Simulation summary

Q: What does r2SCAN meta-GGA give for YCuSnSe2S [Cc] (+2.4% biaxial strain in (100), no Poisson relaxation)?
A: The static dielectric constant κ is 21.0.

Q: What does r2SCAN meta-GGA give for Cs3Sc2AlSb3H3 [R3]?
A: The static dielectric constant κ is 9.5.

Task: estimate the r2SCAN meta-GGA result for ordered Mg0.75Zn0.25Te [I-42m].
Answer: static dielectric constant κ 8.0

Task: estimate the r2SCAN meta-GGA result for Cs5H3F2 [C2/m] (ε_biax = -1.2% in the (001) plane).
Answer: static dielectric constant κ 8.5